Simulation summary

At the r2SCAN level, the (201) surface of Gd2Cu2Cd [P4/mbm] (ending in Cu over Gd) shows a specific surface energy of 1.06 J m⁻².